{"formula": "gallium nitride", "lab value": "a = 3.189, c = 5.184 Å (α), density 6.15 g/cm³ (wurtzite, 300 K)", "xc": "PBE", "lattice constant a [Å]": 3.218, "lattice constant c [Å]": 5.243, "density [g/cm³]": 5.912, "mean distance to the nearest neighbour [Å]": 1.967}
{"formula": "Ga3 N1 O3", "sg": "R-3m", "case": "uniaxial [11-20] strain of +2%", "xc": "PBE", "lattice constant a [Å]": 5.926, "lattice constant c [Å]": 14.72, "density [g/cm³]": 5.956, "mean distance to the nearest neighbour [Å]": 1.949, "shortest distance from O to its first shell of neighbours [Å]": 1.935, "longest distance from O to its first shell of neighbours [Å]": 2.125}
{"formula": "Mo2 Nb1 O8 V1", "sg": "Pmmm", "case": "12 GPa", "xc": "r2SCAN", "remark": "doubtful", "lattice constant a [Å]": 2.750, "lattice constant b [Å]": 6.721, "lattice constant c [Å]": 6.788, "density [g/cm³]": 6.138, "mean distance to the nearest neighbour [Å]": 1.934, "shortest distance from V to its first shell of neighbours [Å]": 1.920}
{"formula": "O8 Ti3 Zr1", "sg": "Cm", "xc": "PBEsol", "lattice constant a [Å]": 10.57, "lattice constant b [Å]": 3.837, "lattice constant c [Å]": 7.649, "density [g/cm³]": 4.158, "mean distance to the nearest neighbour [Å]": 1.930, "β of the conventional cell [°]": 110.9}
{"formula": "cubic double perovskite BYNO", "case": "uniaxial [111] strain of +1.5%", "lab value": "unstrained Ba2YNbO6 (Fm-3m): a = 8.436 Å, density 6.11 g/cm³", "xc": "PBE", "lattice constant a [Å]": 8.522, "density [g/cm³]": 5.931, "mean distance to the nearest neighbour [Å]": 2.231, "shortest distance from Y to its first shell of neighbours [Å]": 2.251, "longest distance from Y to its first shell of neighbours [Å]": 2.251, "mean transverse strain [%]": -0.439}
{"formula": "FeOCl", "sg": "P2/c", "case": "-1% uniaxial strain along [100]", "lab value": "unstrained FeOCl (Pmmn): density 3.606 g/cm³ (single crystal, X-ray density)", "xc": "rVV10", "lattice constant a [Å]": 3.376, "lattice constant b [Å]": 7.825, "lattice constant c [Å]": 4.945, "density [g/cm³]": 3.674, "mean distance to the nearest neighbour [Å]": 2.067, "shortest distance from Cl to its first shell of neighbours [Å]": 2.366}
{"formula": "boron antimonide", "case": "freestanding sheet", "xc": "PBE", "lattice constant a [Å]": 3.730, "mean distance to the nearest neighbour [Å]": 2.153, "height between the outermost atoms [Å]": 0.000, "shortest distance from B to its first shell of neighbours [Å]": 2.153, "longest distance from B to its first shell of neighbours [Å]": 2.153}
{"formula": "Al1 Sb1 Ti6", "sg": "P-6m2", "case": "7.5 GPa", "xc": "r2SCAN", "lattice constant a [Å]": 5.709, "lattice constant c [Å]": 4.617, "density [g/cm³]": 5.555, "mean distance to the nearest neighbour [Å]": 2.833}
{"formula": "titanium monosilicide", "sg": "F-43m", "case": "12 GPa", "lab value": "TiSi (FeB type, Pnma) at ambient pressure: density 4.34 g/cm³", "xc": "PBEsol", "lattice constant a [Å]": 5.449, "density [g/cm³]": 3.118, "mean distance to the nearest neighbour [Å]": 2.360, "mean distance from the Ti site to its 4 nearest neighbours [Å]": 2.360}
{"formula": "Li2 Nb1 O6 Ta1", "sg": "R3", "case": "+2.4% equibiaxial strain in (0001)", "xc": "PBE", "lattice constant a [Å]": 5.313, "lattice constant c [Å]": 13.79, "density [g/cm³]": 5.672, "mean distance to the nearest neighbour [Å]": 1.962, "shortest distance from Ta to its first shell of neighbours [Å]": 1.917, "longest distance from Ta to its first shell of neighbours [Å]": 2.122}
{"formula": "Mn1 S8 Ta4", "sg": "P63/mmc", "xc": "PBE", "lattice constant a [Å]": 6.683, "lattice constant c [Å]": 12.48, "density [g/cm³]": 7.121, "mean distance to the nearest neighbour [Å]": 2.481, "shortest distance from S to its first shell of neighbours [Å]": 2.457, "longest distance from S to its first shell of neighbours [Å]": 2.499}
{"formula": "AuCuSc2O4", "sg": "P-6m2", "case": "at 9 GPa", "xc": "PBEsol", "lattice constant a [Å]": 3.132, "lattice constant c [Å]": 11.65, "density [g/cm³]": 6.950, "mean distance to the nearest neighbour [Å]": 1.943, "mean distance from the Sc site to its 6 nearest neighbours [Å]": 2.073}